DFT results

formula, space group, functional, Pugh's ratio B/G, longitudinal wave velocity [km s⁻¹], transverse sound velocity [km s⁻¹], Debye velocity [km s⁻¹], Debye temperature (ΘD) [K], "κL,min [W m⁻¹ K⁻¹]", measured
Sr2Ru3O10, P-1, r2SCAN, 2.62, 4.63, 2.33, 2.61, 329, 0.92, -
MgSb2F12, P-1, r2SCAN+rVV10, 1.30, 3.58, 2.20, 2.43, 310, 0.82, -
MgO, P3m1, r2SCAN, 2.40, 8.31, 4.30, 4.81, 628, 1.8, "MgO (Fm-3m): transverse speed of sound 6.04 km/s (isotropic average), Debye temperature 945 K (300 K, from elastic constants); MgO (periclase, Fm-3m): longitudinal speed of sound 9.7 km/s (298 K, VRH aggregate from single-crystal moduli)"
Eu2SiO3Cl2, I4/m, r2SCAN, 2.61, 4.37, 2.20, 2.47, 278, 0.70, -